rev-vdW-DF2 run on bare Rh(111) substrate, ordered monolayer of the phosphonic acid C11H26NO3P (R-PO(OH)2 → RPO3H* + ½ H2, R = 11-aminoundecyl), packing density 4.6 molecules/nm², 2 per supercell (remark: this kind of calculation missed its lab check; such tilts were far too large) finished: tail tilt ⟨θ⟩ from the surface normal = 35 deg
rev-vdW-DF2 run on bare RuAl(110), ordered monolayer of the thiol C6H6S (R-SH → RS* + ½ H2, R = phenyl), 3.99 molecules per nm², 2 per cell (remark: this kind of calculation missed its lab check; r2SCAN+rVV10's magnetism here may be an artefact; such tilts were far too large; a ring has leant over, and binds through its carbons) finished: tail tilt ⟨θ⟩ from the surface normal = 50.5 deg
rev-vdW-DF2 run on bare Re(0001) substrate, ordered monolayer of the amine C18H39N (R-NH2 → RNH2*, R = octadecyl), packing density 4.36 molecules/nm², 2 per supercell (remark: this kind of calculation missed its lab check; such tilts were far too large) finished: tail tilt ⟨θ⟩ from the surface normal = 40 deg
rev-vdW-DF2 run on bare GaN(10-10), ordered monolayer of the sulfonic acid C8H18O3S (R-SO3H → RSO3* + H*, R = octyl, H* on a surface anion), 4.06 molecules per nm², 2 per cell (remark: this kind of calculation missed its lab check; such tilts were far too large) finished: tail tilt ⟨θ⟩ from the surface normal = 43 deg